In₂₁Pd₁₀Ho₄ (space group No. 12) was studied in DFT-r2SCAN (remark: 4f moments left out), where its net magnetization equals 0.00 Bohr magnetons per atom.
Hf₄InN₃ (space group No. 194) was studied in DFT (LDA), where its net magnetization equals 0.00 Bohr magnetons per atom.
Mg8Hg4Zn3BeS16 (space group I-4m2) was studied in r2SCANh, where its net magnetization equals 0.00 Bohr magnetons per atom.
BaZnBiAs (space group I4/mmm) was studied in DFT-r2SCAN, where its net magnetization equals 0.00 Bohr magnetons per atom.
Within DFT-HSE06, Cd₇CaO₈ (space group No. 187) is found to have a net magnetization of 0.00 Bohr magnetons per atom.
Within DFT-r2SCAN, ThYN₂ (space group No. 123) is found to have a net magnetization of 0.00 Bohr magnetons per atom.
InCd₂AgS₄ (space group No. 8) was studied in HSE06+D3, where its net magnetization equals 0.00 Bohr magnetons per atom.
Within DFT-r2SCAN, Rh₁₅Co₈NiS₃₂ (space group No. 166) (remark: the magnetic order is undecided) is found to have a net magnetization of 0.02 Bohr magnetons per atom.
tin(II) hydrogen phosphate (SnHPO₄) (space group No. 14) was studied in r2SCAN+rVV10, where its net magnetization equals 0.00 Bohr magnetons per atom.
Within DFT-r2SCAN, RuSc₁₆Bi₁₅S₄₈ (space group No. 146) (remark: the magnetic order is undecided) is found to have a net magnetization of 0.06 Bohr magnetons per atom.
Mo₂TeSe₃ (space group No. 156) was studied in r2SCAN+D4, where its net magnetization equals 0.00 Bohr magnetons per atom.
Y4GeN3 (space group P63/mmc) was studied in DFT-r2SCAN, where its net magnetization equals 0.00 Bohr magnetons per atom.
Within DFT-HSE06, pseudobrookite-type cobalt dititanate is found to have a net magnetization of 0.00 Bohr magnetons per atom.
NaBi5Nb4O18 (space group Cm) was studied in DFT-HSE06, where its net magnetization equals 0.00 Bohr magnetons per atom.
AlPt₂Ca₃ (space group No. 227) was studied in DFT-r2SCAN, where its net magnetization equals 0.08 Bohr magnetons per atom.
TlLa₃N (space group No. 221) was studied in r2SCAN+rVV10, where its net magnetization equals 0.00 Bohr magnetons per atom.